| formula | space group | system | method | remark | equilibrium activation energy for diffusion by the vacancy mechanism, relative to its most stable site [eV] |
|---|---|---|---|---|---|
| Ir | Fm-3m, no. 225 | Sc solute | optB86b-vdW on r2SCAN geometries | the same calculation in r2SCAN missed its lab check on differences between solutes | 4.24 |
| Ti | P63/mmc, no. 194 | Li solute | PBEsol on r2SCAN geometries | the same calculation in r2SCAN missed its lab check on differences between solutes; this route is in doubt | 2.60 |
| Cu | Fm-3m | dissolved Cd | optB86b-vdW on r2SCAN geometries | the same calculation in r2SCAN missed its lab check on differences between solutes | 1.64 |
| Ta | Im-3m, no. 229 | Sc solute | PBEsol on r2SCAN geometries | the same calculation in r2SCAN missed its lab check on differences between solutes | 3.54 |
| Re | P63/mmc | dissolved Ge | PBEsol on r2SCAN geometries | the same calculation in r2SCAN missed its lab check on differences between solutes | 4.87 |
| Mo | Im-3m, no. 229 | Ca solute | optB86b-vdW on r2SCAN geometries | the same calculation in r2SCAN missed its lab check on differences between solutes | 3.86 |
| Os | P63/mmc, no. 194 | Pt solute | PBEsol on r2SCAN geometries | the same calculation in r2SCAN missed its lab check on differences between solutes | 6.36 |
| Au | Fm-3m | dissolved Cd | r²SCAN | this method missed its lab check on differences between solutes | 0.87 |
| W | Pm-3n | dissolved Li | PBEsol on r2SCAN geometries | the same calculation in r2SCAN missed its lab check on differences between solutes | 6.04 |